Calculated properties

formula	theory	result
Fm-3m CaO(100) on Fm-3m Rb2Se(111)	r²SCAN+rVV10	separation work 0.239 J m⁻²; shortest interfacial contact distance 2.96 Å; interface dipole (ID) 0.870 eV
tetragonal GeO2 (100) deposited on rhombohedral LiTaO3 (11-20)	r²SCAN+rVV10 with HSE06 band edges	band offset VBM(GeO2) − VBM(LiTaO3) 0.792 eV; band offset CBM(GeO2) − CBM(LiTaO3) -0.702 eV